Task: estimate the r2SCAN meta-GGA result for Y(ClO4)3 (P63/m).
Answer: root-mean-square displacement of yttrium along the c axis at 298 K 0.092 Å, root mean square atomic displacement (Y, ⊥ c, 298 K) 0.124 Å, root-mean-square displacement of chlorine along the c axis at 298 K 0.123 Å, root mean square atomic displacement (Cl, ⊥ c, 298 K) 0.120 Å, root-mean-square displacement of oxygen along the c axis at 298 K 0.170 Å and root mean square atomic displacement (O, ⊥ c, 298 K) 0.161 Å

Task: estimate the r2SCAN meta-GGA result for IrDySi (Pnma, no. 62).
Answer: rms displacement of Dy along the a axis at 298 K 0.070 Å, RMS atomic displacement (Dy, b axis, 298 K) 0.071 Å, root-mean-square displacement of dysprosium along the c axis at 298 K 0.069 Å, rms displacement of Ir along the a axis at 298 K 0.066 Å, RMS atomic displacement (Ir, b axis, 298 K) 0.065 Å and root-mean-square displacement of iridium along the c axis at 298 K 0.069 Å

Task: estimate the r2SCAN meta-GGA result for Cd2PdSr (Cmcm, no. 63).
Answer: rms displacement of Cd along the a axis at 298 K 0.114 Å, RMS atomic displacement (Cd, b axis, 298 K) 0.129 Å and root-mean-square displacement of cadmium along the c axis at 298 K 0.111 Å

Task: estimate the r2SCAN meta-GGA result for PtFeZr2Sb2 (I-42d, no. 122).
Answer: root-mean-square displacement of antimony along the c axis at 298 K 0.064 Å and root mean square atomic displacement (Sb, ⊥ c, 298 K) 0.064 Å

Q: What does r2SCAN meta-GGA give for Al3Pd2Sm (P6/mmm, no. 191)?
A: The root-mean-square displacement of samarium along the c axis at 298 K is 0.084 Å, the root mean square atomic displacement (Sm, ⊥ c, 298 K) is 0.073 Å, the root-mean-square displacement of palladium along the c axis at 298 K is 0.071 Å, the root mean square atomic displacement (Pd, ⊥ c, 298 K) is 0.085 Å, the root-mean-square displacement of aluminum along the c axis at 298 K is 0.078 Å and the root mean square atomic displacement (Al, ⊥ c, 298 K) is 0.087 Å.

Q: What does r²SCAN+rVV10 give for Ag(XeF2)2(PF6) (I4/mcm)?
A: The root-mean-square displacement of silver along the c axis at 298 K is 0.111 Å, the root mean square atomic displacement (Ag, ⊥ c, 298 K) is 0.168 Å, the root-mean-square displacement of phosphorus along the c axis at 298 K is 0.133 Å, the root mean square atomic displacement (P, ⊥ c, 298 K) is 0.125 Å, the root-mean-square displacement of xenon along the c axis at 298 K is 0.143 Å and the root mean square atomic displacement (Xe, ⊥ c, 298 K) is 0.132 Å.

Q: What does r2SCAN meta-GGA give for FeNiSe4 (P2_1/c, no. 14)?
A: The rms displacement of Ni along the a axis at 298 K is 0.079 Å, the RMS atomic displacement (Ni, b axis, 298 K) is 0.076 Å, the root-mean-square displacement of nickel along the c axis at 298 K is 0.076 Å, the rms displacement of Fe along the a axis at 298 K is 0.062 Å, the RMS atomic displacement (Fe, b axis, 298 K) is 0.062 Å and the root-mean-square displacement of iron along the c axis at 298 K is 0.061 Å.

Task: estimate the r²SCAN+U result for Y2NiRuO6 (P21/c).
Answer: rms displacement of Ru along the a axis at 298 K 0.057 Å, RMS atomic displacement (Ru, b axis, 298 K) 0.052 Å, root-mean-square displacement of ruthenium along the c axis at 298 K 0.056 Å, rms displacement of O along the a axis at 298 K 0.077 Å, RMS atomic displacement (O, b axis, 298 K) 0.075 Å and root-mean-square displacement of oxygen along the c axis at 298 K 0.078 Å